Calculated properties

formula & case & functional & remark & result \\
\hline
hydroxylated α-cristobalite SiO2(101) with 4.9 single silanols per nm² & reaction O-Fe(C5H5)* + HCOOH → O-Fe(O2CH)* + CpH (co-reactant's ligand exchange; following O-H* + FeCp2 → O-Fe(C5H5)* + CpH; the grafted Fe is bonded to one O and one OH of the surface), A = 1.63 nm² per surface cell & transition-state theory on ωB97M-V//r²SCAN+rVV10 & r2SCAN+rVV10 missed its lab check on barriers & log10 of the rate of crossing the barrier in s⁻¹ (from the gas at 1 Torr, per free site, 100 °C) 4.2; log10 of the rate of crossing the barrier in s⁻¹ (from the gas at 1 Torr, per free site, 200 °C) 3.5; log10 of the rate of crossing the barrier in s⁻¹ (from the gas at 1 Torr, per free site, 300 °C) 3.0; log10 of the rate of crossing the barrier in s⁻¹ (from the gas at 1 Torr, per free site, 400 °C) 2.7; log10 of the rate constant of crossing the barrier in s⁻¹ (from the adsorbed state, 100 °C) 4.9; log10 of the rate constant of crossing the barrier in s⁻¹ (from the adsorbed state, 200 °C) 6.6 \\
Si0.5Ge0.5(100)-(2×1):H (one H per dimer atom) & etch step (*GeH)(*Si)2Si(OH) + H2O(g) → (*GeH)(*Si)Si(OH)2 + *SiH (H2O breaking the Si-Si back bond), Si site with initial bond lengths Si–O 1.66 Å, Si–Si 2.35 and 2.36 Å, Si–Ge 2.47 Å, cleavage of the 2.36 Å bond, 1.22 nm² surface cell & transition-state theory on HSE06-D3(BJ)//r²SCAN+rVV10 with a ωB97M-V cluster correction & r2SCAN+rVV10 missed its lab check on barriers; one random arrangement of the alloy & log10 of the rate of crossing the barrier in s⁻¹ (from the gas at 1 Torr, per free site, 25 °C) -17.6; log10 of the rate of crossing the barrier in s⁻¹ (from the gas at 1 Torr, per free site, 250 °C) -9.3; log10 of the rate of crossing the barrier in s⁻¹ (from the gas at 1 Torr, per free site, 600 °C) -4.7; log10 of the rate constant of crossing the barrier in s⁻¹ (from the adsorbed state, 25 °C) -14.7; log10 of the rate constant of crossing the barrier in s⁻¹ (from the adsorbed state, 250 °C) -3.6; log10 of the rate constant of crossing the barrier in s⁻¹ (from the adsorbed state, 600 °C) 2.2 \\
otherwise hydrogen-terminated Ge(110) surface & reaction PCl3(g) → PCl2* + Cl* (dissociative adsorption) at two bonded surface atoms (bare Ge and bare Ge), A = 1.36 nm² per surface cell & transition-state theory on HSE06-D3(BJ)//r²SCAN+rVV10 with a ωB97M-V cluster correction & r2SCAN+rVV10 missed its lab check on barriers; a lower path may exist & log10 of the rate of crossing the barrier in s⁻¹ (from the gas at 1 Torr, per free site, 300 °C) 0.0; log10 of the rate of crossing the barrier in s⁻¹ (from the gas at 1 Torr, per free site, 400 °C) 0.2; log10 of the rate of crossing the barrier in s⁻¹ (from the gas at 1 Torr, per free site, 500 °C) 0.4; log10 of the rate constant of crossing the barrier in s⁻¹ (from the adsorbed state, 300 °C) 7.2; log10 of the rate constant of crossing the barrier in s⁻¹ (from the adsorbed state, 400 °C) 8.1; log10 of the rate constant of crossing the barrier in s⁻¹ (from the adsorbed state, 500 °C) 8.7 \\
β-Si3N4(10-10) slab capped with 4.5 NH2/nm² and 4.5 NH/nm² & etch step (*N)3Si(NH2) + HF(g) → (*N)2SiF(NH2) + *NH (HF breaking the Si-N back bond), simulation cell of 1.32 nm² & transition-state theory on HSE06-D3(BJ)//r²SCAN+rVV10 with a ωB97M-V cluster correction & r2SCAN+rVV10 missed its lab check on barriers; a higher saddle may lie on the way & log10 of the rate of crossing the barrier in s⁻¹ (from the gas at 1 Torr, per free site, 250 °C) -7.3; log10 of the rate of crossing the barrier in s⁻¹ (from the gas at 1 Torr, per free site, 600 °C) -3.3; log10 of the rate constant of crossing the barrier in s⁻¹ (from the adsorbed state, 25 °C) -18.5; log10 of the rate constant of crossing the barrier in s⁻¹ (from the adsorbed state, 250 °C) -5.0; log10 of the rate constant of crossing the barrier in s⁻¹ (from the adsorbed state, 600 °C) 2.1 \\